Calculated properties

## V2Pt in Fmmm, (001) surface, 11.7 Å film
DFT-PBEsol results
DOS within ~0.2 eV of E_F: 1.435 states/eV per atom

## (110)-oriented FePdRhZn surface in No. 216, 6.3 Å thick
DFT-HSE06 results
DOS within ~0.2 eV of E_F: 0.232 states/eV per atom
spin polarization near E_F: -4.01 %
max. atomic spin moment m_s: 3.727 μ_B

## (100)-oriented B4NbTi2 surface in No. 71, 7.6 Å thick
DFT-HSE06 results
DOS within ~0.2 eV of E_F: 0.374 states/eV per atom

## (10-11)-oriented Ni2PdSi4 surface in No. 166, 12.6 Å thick
vdW-DF-cx results
DOS within ~0.2 eV of E_F: 0.373 states/eV per atom

## (010)-oriented CCrMoSi2Y2 surface in No. 8, 7.4 Å thick
r²SCAN+rVV10 results
DOS within ~0.2 eV of E_F: 0.460 states/eV per atom

## Pt4Rh4Ru, (100) surface slab, roughly 8 angstroms thick, using the ordered phase's crystallographic axes, outermost platinum atoms replaced by palladium
DFT-HSE06 results
DOS within ~0.2 eV of E_F: 0.753 states/eV per atom

## Bi3Ca2In2, (001) surface slab, film thickness ca. 10 Å, {0001} surface in the underlying hexagonal setting, Tl substitution at the outermost In positions
DFT-r2SCAN results
DOS within ~0.2 eV of E_F: 0.363 states/eV per atom

## (10-11)-oriented S2SeY4 surface in No. 166, 10.0 Å thick
DFT-HSE06 results
DOS within ~0.2 eV of E_F: 0.521 states/eV per atom